DFT results

## clean GaAs(110), F atom (in F3S, which has no bond to the surface; bonded to S; F-S 1.57 Å; one of 2 alike) of reacted SF6 (split into F3S (with no bond to the surface) and 3 × F (on Ga)), coverage 0.74 per nm²
r2SCAN ΔSCF on r2SCAN+rVV10 geometries results
remark: not checked against measurements; other products may be lower
initial-state contribution to the fluorine 1s chemical shift from fluorine bonded to sulfur in SF6 vapour: 0.90 eV

## hydroxylated monoclinic HfO2(-111), with 2.3 terminal OH and 2.3 bridging OH per nm², F atom (in ClF, which has no bond to the surface; bonded to Cl; accepting an H bond from O) of reacted ClF3 (split into ClF2 (on Hf) and F (on Hf)), coverage 0.76 per nm²
r2SCAN ΔSCF on r2SCAN+rVV10 geometries results
remark: not checked against measurements; other products may be lower
initial-state contribution to the F 1s core-level shift relative to F bonded to Cl in gaseous ClF3, a mean over 3 such atoms: -1.21 eV

## bare α-Al2O3(0001), F atom (bonded to Ti) of intact adsorbed TiF4, coverage 0.73 per nm²
r2SCAN ΔSCF on r2SCAN+rVV10 geometries results
remark: not checked against measurements; partly dissociated, with a bond stretched by over 18%
initial-state contribution to the fluorine 1s chemical shift from fluorine bonded to titanium in TiF4 vapour: -1.57 eV

## bare β-Si3N4(0001), F atom (bonded to C; one of 3 alike) of intact adsorbed CF4, coverage 0.67 per nm²
r2SCAN ΔSCF on r2SCAN+rVV10 geometries results
remark: not checked against measurements; the surface is metastable, as it has a lower form; at best metastable, as a reacted form is lower
initial-state contribution to the fluorine 1s chemical shift from fluorine bonded to carbon in CF4 vapour: 1.59 eV